Computed values

tin-doped c-BN (F-43m) (Sn on 3.12% of B sites, 2.7×10²¹ Sn atoms per cm³), neutral dopants on a regular lattice, r2SCAN cell of the dopant-free crystal, SOC off by TASK on r2SCAN geometries (remark: the same calculation in HSE06 missed its lab check) -> εF − εv 5.934 eV, optical (conductivity) effective mass of electrons 0.465 m0, ωp (unscreened) 2.81 eV
Cl_O-doped cubic SrTiO3 (Pm-3m) at 1.23% O-site occupancy (6.2×10^20 cm^-3), neutral dopants on a regular lattice, r2SCAN cell of the dopant-free crystal, SOC off by r²SCAN (remark: the same calculation in HSE06 missed its lab check; forms that distort the whole host were lower) -> εF − εv 2.458 eV, optical (conductivity) effective mass of electrons 0.720 m0, ωp (unscreened) 1.09 eV
BAs (F-43m) with 3.12% of the As atoms replaced by Se (1.1×10²¹ cm⁻³), neutral dopants on a regular lattice, r2SCAN cell of the dopant-free crystal, SOC off by TASK on r2SCAN geometries (remark: the same calculation in HSE06 missed its lab check) -> εF − εv 1.844 eV, optical (conductivity) effective mass of electrons 0.365 m0, ωp (unscreened) 2.08 eV
Se-substituted InN (P63mc, N-site dopant fraction 6.25%, dopant concentration 2.0×10²¹ cm⁻³), neutral dopants on a regular lattice, r2SCAN cell of the dopant-free crystal, SOC off by r²SCAN (remark: the same calculation in HSE06 missed its lab check) -> εF − εv 2.090 eV, absorption-edge blueshift 2.289 eV, optical (conductivity) effective mass of electrons 0.580 m0, ωp (unscreened) 2.18 eV
Si3Ge (P-4m2) with P on 0.521% of the Si sites (1.9×10²⁰ cm⁻³), ordered alloy, periodic array of neutral dopants, site beside 4 Si, at the undoped r2SCAN lattice, site symmetry -42m, no spin-orbit coupling by TASK on r2SCAN geometries (remark: the same calculation in HSE06 missed its lab check; another form is close in energy, and other methods may prefer it; the sampled k-points may miss some valleys) -> εF − εv 1.010 eV, optical (conductivity) effective mass of electrons 0.445 m0, ωp (unscreened) 0.764 eV
InSb (F-43m) with Si replacing 1.56% of the In atoms (2.3×10²⁰ cm⁻³), neutral dopants in a periodic supercell, lattice constants fixed at the undoped r2SCAN+rVV10 values, without SOC by TASK on r2SCAN geometries (remark: the same calculation in HSE06 missed its lab check; the sampled k-points may miss some valleys) -> εF − εv 1.263 eV, absorption-edge blueshift 0.923 eV, optical (conductivity) effective mass of electrons 0.176 m0, ωp (unscreened) 1.33 eV
Nb-substituted In2O3 (Ia-3, 3.12% of In atoms replaced, dopant density 9.5×10²⁰ cm⁻³), ordered neutral dopants, site CN = 6 (O neighbors), undoped-host lattice (r2SCAN), site sym. 2, w/o SOC by HSE06 on r2SCAN geometries (remark: this method missed its lab check; another form is close in energy, and other methods may prefer it) -> εF − εv 4.131 eV, absorption-edge blueshift 1.571 eV, optical (conductivity) effective mass of electrons 0.527 m0, ωp (unscreened) 2.23 eV
CdTe (F-43m) with Br on 3.12% of the Te sites (4.5×10²⁰ cm⁻³), periodic array of neutral dopants, at the undoped r2SCAN+rVV10 lattice, no spin-orbit coupling by LAK on r2SCAN geometries (remark: the same calculation in HSE06 missed its lab check; the Fermi level is uncertain; the sampled k-points may miss some valleys) -> εF − εv 2.276 eV, absorption-edge blueshift 0.978 eV
GaP (F-43m) with Te replacing 3.12% of the P atoms (7.7×10²⁰ cm⁻³), neutral dopants on a regular lattice, r2SCAN cell of the dopant-free crystal, SOC off by LAK on r2SCAN geometries (remark: the same calculation in HSE06 missed its lab check; the sampled k-points may miss some valleys) -> εF − εv 2.420 eV, optical (conductivity) effective mass of electrons 0.441 m0, ωp (unscreened) 1.55 eV
MgZnO2 in space group Pmc2₁ doped to 1.3×10²¹ cm⁻³ with In on the Zn sublattice (6.25% of sites), ordered alloy supercell, periodic charge-neutral doping, pristine r2SCAN lattice constants, SOC not included by TASK on r2SCAN geometries (remark: the same calculation in HSE06 missed its lab check) -> εF − εv 4.354 eV, absorption-edge blueshift 0.587 eV
Al_Zn-doped cubic ZnS (F-43m) at 1.56% Zn-site occupancy (4.0×10^20 cm^-3), neutral dopants on a regular lattice, r2SCAN cell of the dopant-free crystal, SOC off by LAK on r2SCAN geometries (remark: the same calculation in HSE06 missed its lab check) -> εF − εv 3.855 eV, absorption-edge blueshift 0.726 eV, optical (conductivity) effective mass of electrons 0.377 m0, ωp (unscreened) 1.21 eV